Computed values

[GGA-PBE] rock-salt scandium mononitride: ν (Hill average) = 0.190, polycrystalline P-wave velocity = 9.670 km/s, aggregate shear-wave velocity VS = 5.985 km/s, Debye temperature (elastic) = 870.9 K; vs observed: Debye temperature = 721 K
[LDA] YTiO3 [Pm-3m]: ν (Hill average) = 0.355, polycrystalline P-wave velocity = 7.606 km/s, aggregate shear-wave velocity VS = 3.608 km/s, Debye temperature (elastic) = 543.2 K
[r²SCAN] antifluorite Mg2Ge [Fm-3m]: ν (Hill average) = 0.157, polycrystalline P-wave velocity = 6.249 km/s, aggregate shear-wave velocity VS = 3.986 km/s, Debye temperature (elastic) = 469.1 K; vs observed: Debye temperature = 492 K (single crystal, from elastic constants)
[GGA-PBE] Cr2MgSe4 [Fd-3m, no. 227], at 5 GPa: ν (Hill average) = 0.386, polycrystalline P-wave velocity = 4.802 km/s, aggregate shear-wave velocity VS = 2.068 km/s, Debye temperature (elastic) = 252.8 K
[GGA-PBEsol] AlZr3 [Pm-3n, no. 223]: ν (Hill average) = 0.292, polycrystalline P-wave velocity = 5.358 km/s, aggregate shear-wave velocity VS = 2.903 km/s, Debye temperature (elastic) = 352.0 K
[optB88-vdW] PtSiTi [F-43m, no. 216]: ν (Hill average) = 0.324, polycrystalline P-wave velocity = 5.364 km/s, aggregate shear-wave velocity VS = 2.739 km/s, Debye temperature (elastic) = 354.4 K
[r²SCAN] C3Sn5 [P-43m, no. 215]: ν (Hill average) = 0.297, Vickers hardness HV from an empirical formula = 6.386 GPa, polycrystalline P-wave velocity = 4.775 km/s, aggregate shear-wave velocity VS = 2.565 km/s, Debye temperature (elastic) = 312.4 K
[PBE+SOC] NaCl-type hafnium monocarbide: ν (Hill average) = 0.191, polycrystalline P-wave velocity = 6.160 km/s, aggregate shear-wave velocity VS = 3.806 km/s, Debye temperature (elastic) = 537.9 K; vs observed: Poisson's ratio = 0.166 (ceramic), Debye temperature = 552 K (NaCl type, from elastic constants)